Calculated properties

Compound	Case	Theory	Remark	Result
C vacancy near the interface of a SiO₂ layer on 4H-SiC(112̄0)	5.3 Å past interface 1 into 4H-SiC, position bonded to 4 silicon atoms	HISS	one site in one model; the same calculation in HSE06 missed its lab check	effective correlation energy U for defect charge q = +1 0.08 eV; effective correlation energy U for defect charge q = 0 1.28 eV; effective correlation energy U for defect charge q = -1 -0.13 eV
interface-adjacent O vacancy for o-HfO₂(100) on a-SiO₂	interface 1 + 0.3 Å into o-HfO₂, 2 hafnium + 1 silicon neighbours	r2SCAN	one site in one model; includes a wider rearrangement of the stack; the same calculation in HSE06 missed its lab check	effective correlation energy U for defect charge q = +1 -1.56 eV; effective correlation energy U for defect charge q = 0 2.02 eV